Computed values

formula, space group, case, functional, result
SrIn₂, "P6₃/mmc, No. 194", -, GGA-PBEsol, density of electronic states g(E) within roughly 0.2 eV on either side of the Fermi level 0.149 states/eV per atom
Os, P63/mmc, -, r²SCAN, density of electronic states g(E) within roughly 0.2 eV on either side of the Fermi level 0.561 states/eV per atom; average vF 8.326 10⁵ m/s
RhAsI, "P3m1, No. 156", "ultrathin sheet, number of layers: 1", GGA-PBE, density of electronic states g(E) within roughly 0.2 eV on either side of the Fermi level 0.696 states/eV per atom
Ti₂NP(11-20) slab, "R-3m, No. 166", 7.9 Å slab, DFT-LDA, density of electronic states g(E) within roughly 0.2 eV on either side of the Fermi level 0.556 states/eV per atom
TaW₂(001) slab, "Fmmm, No. 69", 20.2 Å slab, r²SCAN, density of electronic states g(E) within roughly 0.2 eV on either side of the Fermi level 0.517 states/eV per atom
Ga₂NP, "R3m, No. 160", -, PBE+D3(BJ), density of electronic states g(E) within roughly 0.2 eV on either side of the Fermi level 0.077 states/eV per atom
TiC, -, "(001) film, about 9 Å thick", PW91, density of electronic states g(E) within roughly 0.2 eV on either side of the Fermi level 0.172 states/eV per atom
MgHg₂, -, "(001) surface slab, film thickness ~14 Å, plane indexed on the ordered lattice, Ag replacing the outermost Hg atoms", GGA-PBEsol, density of electronic states g(E) within roughly 0.2 eV on either side of the Fermi level 0.390 states/eV per atom